DFT results

- Ta$_{4}$NbCN$_{4}$ (#156), Mo-for-Nb substitution, 1/4 substitution: HSE06 D(E) averaged from about 0.4 eV below to about 0.4 eV above E$_{F}$ 0.214 states/eV per atom
- AgCu$_{5}$ (#65), Pd-for-Cu substitution (site 2 of 3), 1/30 substitution: r²SCAN D(E) averaged from about 0.4 eV below to about 0.4 eV above E$_{F}$ 0.281 states/eV per atom
- CaPt$_{3}$Al$_{2}$ (#191), neutral Pt-site vacancy, calculated in a cell of 36 atoms: r²SCAN D(E) averaged from about 0.4 eV below to about 0.4 eV above E$_{F}$ 0.294 states/eV per atom
- HfZrNb2N4 (P-6m2), B substituting for N (next to 3 Nb and 3 Zr), 1 in 16: HSE06 D(E) averaged from about 0.4 eV below to about 0.4 eV above E$_{F}$ 0.307 states/eV per atom
- TiMo$_{5}$PtAl (#25), neutral Mo antisite on the Pt site, calculated in a cell of 32 atoms: r2SCAN+SOC D(E) averaged from about 0.4 eV below to about 0.4 eV above E$_{F}$ 0.854 states/eV per atom
- ScTe (P63/mmc), (11-20) surface, 10.2 Å film: r²SCAN D(E) averaged from about 0.4 eV below to about 0.4 eV above E$_{F}$ 0.789 states/eV per atom
- MnFeNi2 (P4/mmm), neutral Mn-on-Fe antisite, 32-atom cell: r2SCAN+rVV10 D(E) averaged from about 0.4 eV below to about 0.4 eV above E$_{F}$ 0.635 states/eV per atom, spin polarisation of the electronic states near the Fermi level 6.36 %, net magnetic moment of the simulation cell (spin only) 0.155 μ_B, largest single-site spin moment (m$_{max}$) 3.660 μ_B
- MgCu2-type terbium dialuminide, Y-for-Tb substitution, with 25% yttrium: r2SCAN+SOC D(E) averaged from about 0.4 eV below to about 0.4 eV above E$_{F}$ 0.769 states/eV per atom, net magnetic moment of the simulation cell (spin only) 19.26 μ_B, largest single-site spin moment (m$_{max}$) 5.966 μ_B, largest orbital moment magnitude on any atom 0.642 μ_B